First-principles data

ωB97M-V/SMD//B3LYP-D4 run on second saddle point on the path by which water, aided by H₃PO₄, cleaves the Si–Ge bond of the SiGe model compound SiH₂(OH)-GeH₃ in aqueous solution, 3 further explicit waters, etchant at 1 mol/L, direct path with no adduct; at this point: H transfer finished: partial charge on the central Si from IAO population analysis = 1.39 e, IAO partial charge of the leaving germanium atom = -0.18 e
r²SCAN ΔSCF on HSE06+D3(BJ) geometries run on a-HfO₂/ML-WSe₂, O atom (bonded to 3 Hf at 2.03 to 2.24 Å; 2.1 Å from the defect's centre; 1.3 Å into the amorphous HfO2 from the interface) at an O vacancy (charge 0; 1.5 Å into the amorphous HfO2 from the interface) in a stack (remark: atoms' shifts narrowly missed their lab check; one small model of the interface) finished: O 1s BE shift (reference: mean peak position inside the amorphous HfO₂, defect absent) = -0.68 eV
LAK on r²SCAN geometries run on non-crystalline In-Zn oxide of metal composition In:Zn = 2:1, O atom (bonded to 4 In; 3.40 Å from the defect) at an O vacancy holding one H (charge -1; as H on metal; the missing O was bonded to 3 In; nearest metals In at 1.7 Å, In at 2.3 Å, In at 2.5 Å, In at 3.0 Å and In at 3.0 Å) (remark: such values missed their lab check; a learned potential made the glass; the structure isn't a minimum in HSE06; it may ionize in a larger cell; metals trap two of the electrons, and in HSE06 such forms are almost never as stable as charge +1) finished: ¹⁷O C_Q = 2.34 MHz
DFT-LDA run on rock-salt-structured MgO with Mg-site Be substitution (8 in 16 f.u.), one SQS realization, zero-stress geometry, s.g. P1, a ≤ b ≤ c in pseudocubic notation (remark: the same calculation in r2SCAN+rVV10 missed its lab check; the rock-salt cell is probably only metastable; the rock-salt cell is far from its ideal form) finished: frequency of the soft mode polarized along c = 186 cm^-1, soft-mode fraction of the ionic dielectric constant along a = 0.13, c-axis soft-mode contribution normalized to the c-axis ionic dielectric constant = 0.14
PBEsol on HSE06 geometries run on cubic Y2O3 in Ia-3, N on O's site next to a vacancy of Y, charge -3, spin 1/2, on the Y site with 6 O at a mean 2.28 Å, about C1 symmetry finished: spin population summed over all N atoms = 0.86 electrons, spin population summed over all O atoms = 0.12 electrons, spin population summed over all Y atoms = 0.02 electrons
PBEsol ΔSCF on r²SCAN+rVV10 geometries run on bare TiN(100), F atom (bonded to Ti of the surface; one of 3 alike) of reacted SF4 (split into FS (on Ti) and 3 × F (on Ti)), coverage 0.86 per nm² (remark: not checked against measurements; other products may be lower) finished: ΔE_B(F 1s) + Φ(adsorbate-free surface), relative to the average over 4 F bonded to S in gaseous SF₄ = -7.13 eV
DFT (r2SCAN) run on non-crystalline Ga-Zn oxide of metal composition Ga:Zn = 1:5, Zn atom (bonded to 5 O; 3.45 Å from the defect) at an O vacancy holding two H (charge 0; as two H on metals; the missing O was bonded to 1 Ga and 3 Zn; nearest metals Ga at 1.6 Å, Zn at 2.1 Å, Zn at 2.2 Å, Zn at 3.0 Å and Zn at 3.5 Å) (remark: not checked against measurements; a learned potential made the glass; includes a lasting rearrangement of the glass; with the core hole its sign may differ) finished: Zn 1s BE shift (initial state only) vs. mean Zn BE of the defect-free film = -0.57 eV, initial-state Zn 1s core-level binding energy shift relative to the same atom in the defect-free structure = -0.12 eV
ωB97X-D3(BJ) run on protonolysis reaction MoF₅ + HN(CH₃)₂ → Mo(N(CH₃)₂)F₄ + HF in the gas phase finished: Mo–N internuclear separation for the new bond in the first-listed product = 1.86 Å, first-product Mayer bond order for the newly created Mo–N bond = 1.33, Hirshfeld partial charge on the Mo atom of the first product = 0.96 e, d(H–F) of the new bond in the second product = 0.93 Å, second-product Mayer bond order for the newly created H–F bond = 0.97
HSE06 on r²SCAN geometries run on non-crystalline Ga-Zn oxide of metal composition Ga:Zn = 2:1, O atom (bonded to 2 Ga and 1 Zn; 3.85 Å from the defect) (the higher in coupling of 2 such) at interstitial H (charge +1; as a hydroxyl; nearest metals Zn at 2.4 Å, Zn at 2.5 Å, Ga at 2.6 Å, Zn at 2.7 Å and Ga at 3.0 Å) (remark: such values missed their lab check; a learned potential made the glass; includes a lasting rearrangement of the glass) finished: ¹⁷O C_Q = 5.64 MHz
ωB97M-V//r²SCAN+rVV10 run on ScF3(100) at its fivefold site, reaction Sc* + 3 F* + CH3COOH(g) → Sc vacancy + ScF2(CH3COO)(g) + HF(g) at a top Sc atom (originally bonded to 5 F), 1.62 nm² cell (remark: r2SCAN+rVV10 missed its lab check on which materials etch; includes a rearrangement of the surface; the vacancy's form may be peculiar to r2SCAN+rVV10) finished: overall reaction energy, normalised to the number of atoms removed = 4.99 eV
DFT-LDA run on Pbca-type antipolar ZrO₂ with a cation-site Al fraction of 12.5% and a compensating O-site vacancy fraction of 3.12%, dopants filled successively into adjacent cation planes normal to the polar-phase b axis, fully relaxed Zr₂₈Al₄O₆₂ supercell (remark: not checked against measurements) finished: shortest pseudocubic lattice parameter = 4.932 Å, intermediate pseudocubic lattice constant = 5.000 Å, longest pseudocubic lattice parameter = 5.168 Å
harmonic transition-state theory on optB88-vdW//rev-vdW-DF2 run on Ir(cyclo[CCH₂CH₂CHCHCH₂CH₂CH])(MeCp)(a) → Ir(MeCp)(a) + cyclo[CCH₂CH₂CHCHCH₂CH₂CH](a) on the Ir(100) facet (remark: the same calculation in rev-vdW-DF2 missed its lab check on barriers; a much lower path may exist; no saddle, and the path may rise further) finished: log10 of the reverse reaction rate per site in s⁻¹ at unit coverages and 300 °C = 0.1